DFT results

At the HSE06 level, Ca₃FeN₃(110) surface (Cmcm) (12.8 Å film) shows an EA of 2.52 eV.
According to LDA, Sc₂TiO₅(001) surface (Cmcm) (20.0 Å film) has an EA of 4.38 eV.
At the HSEsol level, Rb₂PoCl₆(101) surface (I4/m) (17.9 Å film) shows an EA of 3.12 eV.
At the HSE06 level, Cd₂HgS₂Se(100) surface (Cmc2₁) (18.9 Å film) shows an EA of 4.48 eV.